Computed values

RPBE//rev-vdW-DF2 gives the reaction cyclo[CH(Si)CHCHCHCH]* → (Cp)* + Si* on Si-terminated tetragonal MoSi2(112) (remark: not checked against measurements; the surface itself rearranges) a reaction energy (each species adsorbed separately) of -0.05 eV.